Calculated properties

crystal; space group; method; remark; heat of formation [eV per atom]
Zn2CdO3; Immm; SCAN+rVV10; -; -1.43
Ga₅N₃P₂; R3m; r2SCAN+SOC; doubtful: it includes the strain energy of another functional's geometry; -0.33
Cr2SnGe3; Amm2; PET-OMat-S (machine-learned potential); -; 0.19
NaSr₂O₆I; Fm3̄m; MACE-MPA-0 (machine-learned potential); -; -1.95
InAl4N2As3; R3m; hybrid DFT (HSE06); doubtful: it includes the strain energy of another functional's geometry; -0.32
ScCuTe2; P-421m; MACE-MPA-0 (machine-learned potential); -; -0.77
RbCu₃S₂; C2/m; hybrid DFT (HSE06); -; -0.60
LiMnCl₆; C2/m; rVV10; -; -1.12
VMn₂Al; Fm3̄m; DFT (r2SCAN); doubtful; -0.38
HfIn₂Al; I4̄m2; OFR2; -; -0.19
AgLa₂Y; P4mm; rMS-RPBEl; -; -0.14
Hg₂Zn₄S₃Se₃; P3m1; vdW-DF3-opt2; -; -0.54